RhAsP (space group P2₁/c) by MACE-MPA-0 (machine-learned potential) => bulk modulus B 172 GPa